r2SCAN run on wz-AlN:Li,Ti with 2.08% Li and 4.17% Ti as percentages of all cation sites, relaxed lattice parameters and positions (zero stress), one Al45Ti2LiN48 SQS, no configurational averaging (remark: the same calculation in r2SCAN+rVV10 missed its lab check) finished: kt^2 = 7.5 %
LDA run on wurtzite AlN with As on 4.17% of the anion sites, stress-free, Al48N46As2 cell (remark: the same calculation in r2SCAN+rVV10 missed its lab check) finished: kt^2 = 6.7 %
PBEsol run on wurtzite GaN doped with 33.3% In on the cation sites, (0001) film, in-plane biaxial strain -2%, a single quasi-random Ga32In16N48 configuration (remark: not checked against measurements) finished: kt^2 = 1.2 %
r2SCAN+rVV10 run on wurtzite Al0.67Sc0.33N doped with 8.33% Y on the cation sites, (0001) film, in-plane biaxial strain +2%, a single quasi-random Al28Sc16Y4N48 configuration (remark: this method missed its lab check) finished: kt^2 = 33.4 %
LDA run on wurtzite Al0.67Sc0.33N doped with 50% Ga on the cation sites, relaxed lattice parameters and positions (zero stress), one Ga24Sc16Al8N48 SQS, no configurational averaging (remark: the same calculation in r2SCAN+rVV10 missed its lab check) finished: kt^2 = 13.0 %
LDA run on Be,O-codoped wurtzite Al0.75Sc0.25N with 2.08% of the cation sites occupied by Be and 2.08% of the anion sites by O, relaxed lattice parameters and positions (zero stress), one Al35Sc12BeN47O SQS, no configurational averaging (remark: the same calculation in r2SCAN+rVV10 missed its lab check) finished: kt^2 = 20.3 %
LDA run on wurtzite Al0.75Sc0.25N with In on 16.7% of the cation sites, stress-free, one quasi-random Al28Sc12In8N48 cell (remark: the same calculation in r2SCAN+rVV10 missed its lab check) finished: kt^2 = 14.0 %
HSE06 run on wz-ZnO:Na,Ga with 4.17% Na and 4.17% Ga as percentages of all cation sites, relaxed lattice parameters and positions (zero stress), one Zn44Na2Ga2O48 SQS, no configurational averaging (remark: not checked against measurements) finished: kt^2 = 7.3 %
PBEsol run on wz-AlN:Zn,Zr with 16.7% Zn and 16.7% Zr as percentages of all cation sites, (0001) film, in-plane biaxial strain -3%, a single quasi-random Al32Zn8Zr8N48 configuration (remark: the same calculation in r2SCAN+rVV10 missed its lab check) finished: kt^2 = 5.6 %
r2SCAN run on wurtzite GaN doped with 50% Sc on the cation sites, (0001) film, in-plane biaxial strain +3%, a single quasi-random Ga24Sc24N48 configuration (remark: not checked against measurements) finished: kt^2 = 41.1 %
r2SCAN+rVV10 run on wurtzite AlN with Zn on 16.7% of the cation sites and Hf on 16.7% of the cation sites, (0001) film at -2% biaxial strain, one quasi-random Al32Zn8Hf8N48 cell (remark: this method missed its lab check) finished: kt^2 = 7.4 %
PBEsol run on wz-AlN:Mg,Zr with 16.7% Mg and 16.7% Zr as percentages of all cation sites, (0001) film, in-plane biaxial strain -3%, a single quasi-random Al32Mg8Zr8N48 configuration (remark: the same calculation in r2SCAN+rVV10 missed its lab check) finished: kt^2 = 8.0 %
r2SCAN+rVV10 run on wurtzite GaN doped with 16.7% La on the cation sites, (0001) film, in-plane biaxial strain -2%, a single quasi-random Ga40La8N48 configuration (remark: not checked against measurements) finished: kt^2 = 1.0 %
r2SCAN+rVV10 run on wz-AlN:Be,Ge with 16.7% Be and 16.7% Ge as percentages of all cation sites, relaxed lattice parameters and positions (zero stress), one Al32Be8Ge8N48 SQS, no configurational averaging (remark: this method missed its lab check) finished: kt^2 = 3.7 %
r2SCAN run on wurtzite Al0.67Sc0.33N doped with 8.33% Lu on the cation sites, relaxed lattice parameters and positions (zero stress), one Al28Sc16Lu4N48 SQS, no configurational averaging (remark: the same calculation in r2SCAN+rVV10 missed its lab check) finished: kt^2 = 21.7 %
LDA run on wz-GaN:Li,P with 8.33% Li and 8.33% P as percentages of all cation sites, relaxed lattice parameters and positions (zero stress), one Ga40Li4P4N48 SQS, no configurational averaging (remark: not checked against measurements; functionals disagree widely) finished: kt^2 = 0.7 %
r2SCAN run on wz-AlN:Ga,Lu with 16.7% Ga and 16.7% Lu as percentages of all cation sites, relaxed lattice parameters and positions (zero stress), one Al32Ga8Lu8N48 SQS, no configurational averaging (remark: the same calculation in r2SCAN+rVV10 missed its lab check) finished: kt^2 = 8.6 %
r2SCAN run on wz-AlN:Zn,Hf with 8.33% Zn and 8.33% Hf as percentages of all cation sites, (0001) film, in-plane biaxial strain 0%, a single quasi-random Al40Zn4Hf4N48 configuration (remark: the same calculation in r2SCAN+rVV10 missed its lab check) finished: kt^2 = 8.1 %
LDA run on wz-AlN:Mg,Si with 8.33% Mg and 8.33% Si as percentages of all cation sites, relaxed lattice parameters and positions (zero stress), one Al40Mg4Si4N48 SQS, no configurational averaging (remark: the same calculation in r2SCAN+rVV10 missed its lab check) finished: kt^2 = 8.2 %
LDA run on hexagonal wurtzite Zn0.67Mg0.33O with 2.08% oxygen deficiency in the form of uncompensated vacancies, relaxed lattice parameters and positions (zero stress), one Zn32Mg16O47 SQS, no configurational averaging (remark: not checked against measurements) finished: kt^2 = 11.4 %
PBEsol run on wurtzite-type GaN substituted with beryllium on 12.5% of the cation sites and compensating nitrogen vacancies on 4.17% of the nitrogen sites, relaxed lattice parameters and positions (zero stress), one Ga42Be6N46 SQS, no configurational averaging (remark: not checked against measurements) finished: kt^2 = 1.5 %
PBEsol run on Hf-doped wurtzite AlN with Hf on 6.25% of cation sites and charge-compensating vacancies on 2.08% of cation sites, relaxed lattice parameters and positions (zero stress), one Al44Hf3N48 SQS, no configurational averaging (remark: the same calculation in r2SCAN+rVV10 missed its lab check) finished: kt^2 = 10.2 %
r2SCAN run on wurtzite ZnO with Mg on 33.3% of the cation sites, (0001) film at -3% biaxial strain, one quasi-random Zn32Mg16O48 cell (remark: not checked against measurements) finished: kt^2 = 5.2 %
r2SCAN+rVV10 run on wz-AlN:Li,Ta with 4.17% Li and 4.17% Ta as percentages of all cation sites, relaxed lattice parameters and positions (zero stress), one Al44Li2Ta2N48 SQS, no configurational averaging (remark: this method missed its lab check) finished: kt^2 = 9.4 %